Calculated properties

## copper (Cu) (Fm$\bar{3}$m), interstitial O paired with Co substituting for Cu, 108-atom host supercell
r²SCAN results
remark: not checked against measurements; a lower filling of the d orbitals may be missing
binding energy (most stable structure identified, positive for attraction and negative for repulsion): 0.199 eV

## ruthenium (Ru) (P6$_{3}$/mmc), pair of boron and hydrogen interstitials, supercell: 96 sites, separation: 4.70 Å, shared host neighbors: none, Ru neighbors: 6 for B, 6 for H
PBEsol on rescaled r²SCAN geometries results
remark: not checked against measurements
binding energy E$_{b}$ (positive values indicate an attractive interaction): -0.015 eV